{"formula": "La6WO12", "sg": "R-3", "case": "temperature: 300", "xc": "Boltzmann equation in PET-MAD, on a structure that the potential relaxed and DFT didn't", "κC/(κP + κC) at 300 K (phonon BTE, ML potential) [%]": 17.00, "MLIP-BTE ratio of four-phonon to total scattering for heat-conducting modes at T = 300 K [%]": 6.0, "κ-weighted median phonon MFP (MLIP, BTE, 300 K) [nm]": 23.0, "lattice thermal conductivity κa at 300 K (Boltzmann transport, ML potential) [W/(m K)]": 2.56, "lattice contribution to the thermal conductivity along b at 300 K (Boltzmann transport, ML interatomic potential) [W/(m K)]": 2.56, "c-axis κ_lat at 300 K from Boltzmann transport with a machine-learned force field [W/(m K)]": 3.12}
{"formula": "tetragonal Mg3CaGeN4", "sg": "I41/a, No. 88", "case": "temperature: 300", "xc": "Boltzmann equation in PET-MAD, on a structure that the potential relaxed and DFT didn't", "κC/(κP + κC) at 300 K (phonon BTE, ML potential) [%]": 20.98, "MLIP-BTE ratio of four-phonon to total scattering for heat-conducting modes at T = 300 K [%]": 5.8, "κ-weighted median phonon MFP (MLIP, BTE, 300 K) [nm]": 35.2, "lattice thermal conductivity κa at 300 K (Boltzmann transport, ML potential) [W/(m K)]": 4.30, "lattice contribution to the thermal conductivity along b at 300 K (Boltzmann transport, ML interatomic potential) [W/(m K)]": 4.30, "c-axis κ_lat at 300 K from Boltzmann transport with a machine-learned force field [W/(m K)]": 3.82}
{"formula": "monoclinic In2Se2S", "sg": "Cc, No. 9", "case": "temperature: 300", "xc": "Boltzmann equation in PET-MAD, on a structure that the potential relaxed and DFT didn't", "κC/(κP + κC) at 300 K (phonon BTE, ML potential) [%]": 2.40, "MLIP-BTE ratio of four-phonon to total scattering for heat-conducting modes at T = 300 K [%]": 12.8, "κ-weighted median phonon MFP (MLIP, BTE, 300 K) [nm]": 50.1, "lattice thermal conductivity κa at 300 K (Boltzmann transport, ML potential) [W/(m K)]": 3.07, "lattice contribution to the thermal conductivity along b at 300 K (Boltzmann transport, ML interatomic potential) [W/(m K)]": 2.18, "c-axis κ_lat at 300 K from Boltzmann transport with a machine-learned force field [W/(m K)]": 3.21}
{"formula": "rhombohedral Sm2C3N6", "sg": "R-3c, No. 167", "case": "temperature: 300", "xc": "Boltzmann equation in PET-OMat, on a structure that the potential relaxed and DFT didn't", "κC/(κP + κC) at 300 K (phonon BTE, ML potential) [%]": 14.66, "MLIP-BTE ratio of four-phonon to total scattering for heat-conducting modes at T = 300 K [%]": 30.3, "κ-weighted median phonon MFP (MLIP, BTE, 300 K) [nm]": 19.7, "lattice thermal conductivity κa at 300 K (Boltzmann transport, ML potential) [W/(m K)]": 2.11, "lattice contribution to the thermal conductivity along b at 300 K (Boltzmann transport, ML interatomic potential) [W/(m K)]": 2.11, "c-axis κ_lat at 300 K from Boltzmann transport with a machine-learned force field [W/(m K)]": 2.57}